Computed values

| Compound | Case | Theory | Remark | Segregation energy (from the like site 4.7 Å deep, negative if this site is favored) [eV] |
|---|---|---|---|---|
| B in place of one Ti atom 1.0 Å below the Si-terminated C54-TiSi2(111) surface | axes a < b < c, B relaxes off the site | BEEF-vdW on rescaled rev-vdW-DF2 geometries | the same calculation in rev-vdW-DF2 missed its lab check on pure metals; the clean surface is partly reconstructed; a host atom moved far off its site; reference state: metastable, as the impurity lies lower away from the site | -1.83 |